{"compound": "WAl", "space_group": "P4/mmm", "method": "r2SCAN meta-GGA", "remark": "doubtful: the cell is unstable against strain in DFT", "elastic constant C11 [GPa]": 477.1, "elastic constant C12 [GPa]": 58.48, "elastic constant C13 [GPa]": 119.2, "elastic constant C33 [GPa]": 327.6, "elastic constant C44 [GPa]": 87.86}